First-principles data

r2SCAN meta-GGA run on Ba2MnZn2Sb2O2 (I4/mmm) finished: mean atomic volume = 21.5 Å3/atom
r2SCAN meta-GGA run on In2Ga2As3Sb (P3m1), under uniaxial strain of -1.6% in the [1-100] direction finished: mean atomic volume = 27.0 Å3/atom
DFT (PBEsol) run on In2AlN3 (Fmm2) finished: mean atomic volume = 11.5 Å3/atom
PET-OMAD-S (machine-learned potential) run on Pb7Sn3 (C2/m), -2% (001) biaxial strain finished: mean atomic volume = 28.6 Å3/atom
DFT (PBEsol) run on CuZn3 (I4/mmm) finished: mean atomic volume = 12.9 Å3/atom
PBEsol+D3 run on La3Au3SbP2H3 (R3) finished: mean atomic volume = 17.9 Å3/atom
MACE-MPA-0 (machine-learned potential) run on MgPbTi2O6 (Pmm2) finished: mean atomic volume = 13.7 Å3/atom
r2SCAN meta-GGA run on monoclinic Cu2SiS3 (Cc), +1.5% (001) biaxial strain finished: mean atomic volume = 17.8 Å3/atom